Hg3Zn2Te5 in C2, (100) surface, 5.0 Å film; optB88-vdW; ionization potential 5.0 eV
CaWO4 in P2/c; PBEsol; theoretical largest gap near EF 3.434 eV; theoretical occupied-unoccupied gap 3.434 eV
TiGeO4 in Pmmm; PBEsol; theoretical largest gap near EF 1.403 eV; theoretical occupied-unoccupied gap 1.403 eV
Al4CN2O in I-42m, neutral vacant oxygen site, relative to the pure elements, supercell of 40 atoms; MACE-MPA-0 (machine-learned potential); ΔEf 7.2 eV